Simulation summary

## In$_{3}$Te [Pmmn]
r2SCAN+rVV10 results
formation energy: -0.08 eV atom⁻¹